First-principles data

Q: What does r2SCAN+rVV10 give for the reaction Zr* + 4 F* + 2 NH3(g) → Zr vacancy + ZrF4(NH3)2(g) at a top Zr atom (originally bonded to 6 F; already out on the surface, 6.4 Å from its lattice site) on fluorinated monoclinic ZrO2(-111) surface at a F coverage of 18.0 nm⁻² (after surface restructuring, in a cell of 1.33 nm²) (remark: not checked against measurements; the last uptake includes an O atom's return to its site; the surface has many rebuilt forms, and lower ones may exist; the surface is metastable, as it has a lower form)?
A: The overall reaction energy per atom removed is 0.61 eV.

Q: What does r²SCAN give for a Ga atom (neighbours O at 1.80, 1.85, 1.87 and 1.93 Å; nearest metal In at 3.11 Å; 2.45 Å from the defect) at interstitial H (charge +1; as a hydroxyl; nearest metals Ga at 2.4 Å, Zn at 2.7 Å, In at 2.7 Å, Ga at 2.8 Å and In at 3.2 Å) in amorphous oxide with a metal composition of In:Ga:Zn = 3:2:1 (remark: not checked against measurements; a learned potential made the glass; without the cell's charged background, about 0.2 eV higher per unit of positive charge; with the core hole its sign may differ)?
A: The initial-state Ga 1s binding-energy shift (relative to its element's mean in the defect-free film) is 0.36 eV and the initial-state Ga 1s binding-energy shift (relative to the same atom without the defect) is 0.34 eV.

Q: What does detailed balance with unit sticking on rev-vdW-DF2 give for Al(CH2CHCH2)(CH3)2 adsorbate on NiAl(100), Al-terminated (remark: this method missed its lab check on binding energies)?
A: The log10 of the desorption rate constant in s⁻¹ (200 °C) is -8.9, the log10 of the desorption rate constant in s⁻¹ (300 °C) is -3.9 and the log10 of the desorption rate constant in s⁻¹ (400 °C) is -0.5.

Q: What does harmonic transition-state theory on r2SCAN+rVV10//rev-vdW-DF2 give for Pt(cyclo-C(CH2)CHCHCHCH)(CH3)3* → Pt(CH3)3* + cyclo-C(CH2)CHCHCHCH* on Pt(111) (remark: the same calculation in rev-vdW-DF2 missed its lab check on barriers; an adsorbate's ring lies on the surface, and has nearly left its metal)?
A: The log10 of the forward rate constant in s⁻¹ (200 °C) is 12.3, the log10 of the forward rate constant in s⁻¹ (300 °C) is 12.4 and the log10 of the forward rate constant in s⁻¹ (400 °C) is 12.5.

Q: What does r²SCAN give for a Si dangling bond (backed by two O and one Si) near the interface of SiO2 on Si(111) (1.4 Å into the amorphous SiO2 from interface 1, total charge 0, reaction: Si• + HCl → Si-Cl + H) (remark: one path at one site in one model; the released atom ends up bonded, not free; the start was held apart, and is no minimum; more than one step, with one saddle converged; the path dips below its start; not checked against measurements)?
A: The forward barrier is 0.16 eV.

Task: estimate the HSE06 result for a pair made of carbon incorporated on the silicon sublattice and hafnium incorporated on the silicon sublattice in beta-Si3N4 [P63/m, No. 176] (charge -3, spin 1/2, about C1 symmetry, nucleus: N with 1 C at 1.42 Å and 2 Si at 1.70 to 1.72 Å, 1.42 Å from the atom with the most spin).
Answer: isotropic ¹⁴N hyperfine coupling a 4.78 MHz, axial ¹⁴N hyperfine coupling b (A∥ = a + 2b) 2.29 MHz, quadrupole coupling eQVzz/h of ¹⁴N -2.80 MHz, field-gradient asymmetry η 0.55, net spin on the atom (in its Voronoi cell) 0.049 electrons and net s spin on the atom (in its PAW sphere) 0.002 electrons

Task: estimate the B3LYP-D4/C-PCM result for the first reaction intermediate in the hydrolytic scission of the Si–N linkage of SiF3–NHSi(CH3)3 (modelling SiCN) by H2O in water (3 further explicit waters, in pure water, associative path; at this point: adduct).
Answer: Si-N distance (bond to the leaving group) 1.712 Å, Si-O distance (new bond) 1.891 Å and angle between the new bond and the bond to the leaving group 92 degrees

Q: What does PBEsol ΔSCF on r2SCAN+rVV10 geometries give for an F atom (bonded to In of the surface) of the adsorbed product of the step WF6 → WF5* + F* on clean InAs(110) surface (surface coverage 0.64 nm⁻²) (remark: not checked against measurements; the product may have lower forms)?
A: The core-level F 1s binding-energy shift (relative to F bonded to W in gaseous WF6) is -6.03 eV.

Task: estimate the harmonic transition-state theory on RPBE//rev-vdW-DF2 result for the reaction Ni(iPr-amd)2* → Ni(iPr-amd)* + iPr-amd* on Al-terminated Ni2Al3(10-11) (iPr-amd: N,N'-diisopropylacetamidinate).
Answer: log10 of the forward rate constant in s⁻¹ (200 °C) 8.6, log10 of the forward rate constant in s⁻¹ (300 °C) 9.5, log10 of the forward rate constant in s⁻¹ (400 °C) 10.1, log10 of the backward rate constant in s⁻¹ (300 °C, per site at unit coverages) -8.9 and log10 of the reaction probability per collision from the gas (300 °C) 0.0

Task: estimate the RPBE on rescaled r2SCAN geometries result for a freestanding 0.45 nm (10-11) film of hexagonal Ti [P63/mmc, No. 194] (4 atomic layers, Ti termination top and bottom, bulk-truncated d12 = 0.37 Å).
Answer: largest atomic magnetic moment 0.70 μB, lowest atomic magnetic moment (negative if opposed to the largest) -0.70 μB and net sum of the atomic magnetic moments (per 4-atom cell) 0.00 μB

Task: estimate the harmonic transition-state theory on rev-vdW-DF2 result for the reaction Ti(CH3)2(Cp)* → Ti(CH3)(Cp)* + CH3* on Si-terminated TiSi(210) (axes b < c < a) (remark: this method missed its lab check on barriers).
Answer: log10 of the forward rate constant in s⁻¹ (200 °C) 7.9, log10 of the forward rate constant in s⁻¹ (300 °C) 8.7, log10 of the forward rate constant in s⁻¹ (400 °C) 9.4 and log10 of the backward rate constant in s⁻¹ (300 °C, per site at unit coverages) 6.7

Task: estimate the LAK on r2SCAN geometries result for an O atom (bonded to 1 In and 2 Ga at 1.83 to 2.19 Å) in amorphous In-Ga oxide (In:Ga = 2:1) (defect-free, quenched sample 3) (remark: such values missed their lab check; a learned potential made the glass).
Answer: quadrupole coupling C_Q of ¹⁷O 5.79 MHz